DFT results

With HSE12, we obtain for IrRh7 (Fm-3m) a frequency of the lowest Γ-point optical mode (negative values denote imaginary frequencies) of 127.9 cm-1.
Calculations on MgHg3S2Se2 (R-3m) with SevenNet-l3i5 (machine-learned potential) yield a frequency of the lowest Γ-point optical mode (negative values denote imaginary frequencies) of -60.85 cm-1.
Calculations on monoclinic Fe-Ru-Co compound FeRuCo16 (C2/m, no. 12) with MACE-MPA-0 (machine-learned potential) yield a frequency of the lowest Γ-point optical mode (negative values denote imaginary frequencies) of 99.43 cm-1.
With MACE-MPA-0 (machine-learned potential), we obtain for monoclinic titanium vanadium boride TiVB6 (Cm, no. 8) a frequency of the lowest Γ-point optical mode (negative values denote imaginary frequencies) of 263.2 cm-1.
With PET-OMat-S (machine-learned potential), we obtain for rhombohedral lithium iron fluoride LiFeF6 (R-3, no. 148) a frequency of the lowest Γ-point optical mode (negative values denote imaginary frequencies) of 36.38 cm-1.
Calculations on trigonal Au-Cu-Sn compound Au2Cu7Sn3 (P3m1, no. 156) with SevenNet-0 (machine-learned potential) yield a frequency of the lowest Γ-point optical mode (negative values denote imaginary frequencies) of 24.39 cm-1.
Calculations on Ti3HfNb2GeSi2 (Amm2) with PET-MAD-S 1.6 (machine-learned potential) yield a frequency of the lowest Γ-point optical mode (negative values denote imaginary frequencies) of 121.1 cm-1.
With PET-OMat-S (machine-learned potential), we obtain for tetragonal plutonium antimonide PuSb (P4/mmm, no. 123) a frequency of the lowest Γ-point optical mode (negative values denote imaginary frequencies) of 90.60 cm-1.
Calculations on BaZnSb2 (P4/nmm) with PET-OMAD-S (machine-learned potential) yield a frequency of the lowest Γ-point optical mode (negative values denote imaginary frequencies) of -89.31 cm-1.
Calculations on rhombohedral cadmium tin telluride Cd4SnTe5 (R-3m, no. 166) with PET-OMat-S (machine-learned potential) yield a frequency of the lowest Γ-point optical mode (negative values denote imaginary frequencies) of -34.68 cm-1.
Calculations on tetragonal U-Mn-Sn compound UMn2Sn2 (I4/mmm, no. 139) with DFT (PBEsol) (remark: not the ground state) yield a frequency of the lowest Γ-point optical mode (negative values denote imaginary frequencies) of 85.49 cm-1.
With PET-MAD-S 1.6 (machine-learned potential), we obtain for tetragonal Sc-W compound Sc2W (I4/mmm, no. 139) a frequency of the lowest Γ-point optical mode (negative values denote imaginary frequencies) of 160.6 cm-1.
Calculations on tetragonal copper manganese telluride Cu4MnTe4 (I-42m, no. 121) with DFT (PBEsol) yield a frequency of the lowest Γ-point optical mode (negative values denote imaginary frequencies) of 56.61 cm-1.
With PET-OMat-S (machine-learned potential), we obtain for monoclinic HfZr7B4N4 (Cm, no. 8) a frequency of the lowest Γ-point optical mode (negative values denote imaginary frequencies) of 115.9 cm-1.
With HSE06+D3(BJ), we obtain for monoclinic C5H4N2O2 (P21/m, no. 11) (external pressure of 1 GPa) a frequency of the lowest Γ-point optical mode (negative values denote imaginary frequencies) of 44.37 cm-1.
With SevenNet-l3i5 (machine-learned potential), we obtain for rhombohedral YBO3 (R-3c, no. 167) a frequency of the lowest Γ-point optical mode (negative values denote imaginary frequencies) of 109.9 cm-1.
With PET-OMat-S (machine-learned potential), we obtain for monoclinic Mn-Pd-Ni compound Mn2Pd2Ni3 (C2/m, no. 12) a frequency of the lowest Γ-point optical mode (negative values denote imaginary frequencies) of 112.2 cm-1.
Calculations on Sr2Ca2SbBiSe (I4mm) with PET-MAD-S 1.6 (machine-learned potential) yield a frequency of the lowest Γ-point optical mode (negative values denote imaginary frequencies) of 28.94 cm-1.
Calculations on rhombohedral ruthenium indium fluoride RuInF6 (R-3m, no. 166) with SevenNet-0 (machine-learned potential) (remark: not the ground state) yield a frequency of the lowest Γ-point optical mode (negative values denote imaginary frequencies) of -73.69 cm-1.
With DFT (PBEsol), we obtain for trigonal Ta-Nb-Ni compound TaNbNi4 (P-3m1, no. 164) a frequency of the lowest Γ-point optical mode (negative values denote imaginary frequencies) of 78.32 cm-1.
With PET-OMat-S (machine-learned potential), we obtain for La4Ag2MgGa (R-3m) a frequency of the lowest Γ-point optical mode (negative values denote imaginary frequencies) of 35.28 cm-1.
With PET-OMat-S (machine-learned potential), we obtain for Ba5Ga6 (P-6m2) a frequency of the lowest Γ-point optical mode (negative values denote imaginary frequencies) of 35.54 cm-1.
Calculations on Ga2Sc3N5 (C2/m) with SevenNet-l3i5 (machine-learned potential) yield a frequency of the lowest Γ-point optical mode (negative values denote imaginary frequencies) of 89.58 cm-1.
With DFT-LDA, we obtain for tetragonal LiCaBN2 (I-4m2, no. 119) a frequency of the lowest Γ-point optical mode (negative values denote imaginary frequencies) of 144.0 cm-1.